- aqueous [Cd(NH2OH)(H2O)5]²⁺ ion, octahedral, singlet, ligand bound by 1 amine N, protonated at O on N; ligand, in any protonation state: hydroxylamine: B3LYP-D4/C-PCM with no outer waters Cd-N(amino) bond length 2.337 Å, shortest Cd–OH2 bond length 2.334 Å, longest Cd–OH2 bond length 2.371 Å